DFT results

DFT (r2SCAN) gives Cr2InNa3Se6 [C2/m] a cell volume per atom of 21.9 Å^3/atom.
DFT (r2SCAN) predicts that La3Ni6PtRh2 [R-3m] has an intraband plasma frequency of 2.27 eV, a √⟨v_F²⟩ of 2.18 ×10⁵ m/s, a ρ_0λ product of 24.0 ×10⁻¹⁶ Ω m², a lowest plasma frequency ω_p of 2.23 eV, an ω_p,max of 2.33 eV and a product of resistivity and electron mean free path along the most favourable axis of 23.5 ×10⁻¹⁶ Ω m².
DFT (r2SCAN) predicts that Y2CuSn4 [Amm2] has a bare Drude plasma energy of 3.65 eV, a lowest bare plasma energy over all polarisations of 2.39 eV, a lowest plasmon frequency of 13.54 eV, an opaque-surface solar absorptance α_sol of 41 %, a VLT (10 nm film) of 20 % and a hyperbolic bandwidth of 0.00 eV.
r²SCAN+U shifted to the HSE06 gap predicts that Cs2O9V4 [I-42d] has an ordinary index n_o at 589 nm (E ⊥ c) of 1.86 and a refractive index n_c at 589 nm of 2.00.
r²SCAN+rVV10 predicts that BaNiSrZn [R3m] has a barium 5d density of states at the Fermi energy per eV per barium atom of 0.61, a strontium 4d density of states at the Fermi energy per eV per strontium atom of 0.53, a nickel 3d density of states at the Fermi energy per eV per nickel atom of 0.31 and a zinc 3d density of states at the Fermi energy per eV per zinc atom of 0.007.
r²SCAN+U gives CoCrMnO4 [P4_122] a cell volume per atom of 10.6 Å^3/atom.
DFT (r2SCAN) predicts that BaCuP [P6_3/mmc] has a bulk modulus K of 64 GPa.
DFT (r2SCAN) gives Ho5Ir3 [P4/ncc] a ⟨V_Bader⟩(Ho) of 17.3 Å^3 and a ⟨V_Bader⟩(Ir) of 32.1 Å^3.